Compound, Method, Remark, Result
*OBO → *BO + *O over Ir(111), harmonic transition-state theory on rev-vdW-DF2, this method missed its lab check on barriers, "log10 k_fwd (s⁻¹) at 200 °C -3.1; log10 k_fwd (s⁻¹) at 300 °C -0.3; log10 k_fwd (s⁻¹) at 400 °C 1.6; log10 of the reverse rate constant in s⁻¹ at 300 °C, per site at unit coverages 4.1"
*RuO2 → *RuO + *O over Ru(0001), harmonic transition-state theory on r²SCAN+rVV10//rev-vdW-DF2, the same calculation in rev-vdW-DF2 missed its lab check on barriers, "log10 k_fwd (s⁻¹) at 200 °C 10.9; log10 k_fwd (s⁻¹) at 300 °C 11.3; log10 k_fwd (s⁻¹) at 400 °C 11.5; log10 of the reverse rate constant in s⁻¹ at 300 °C, per site at unit coverages 7.0; log10 of the reaction probability per incident gas molecule at 300 °C 0.0"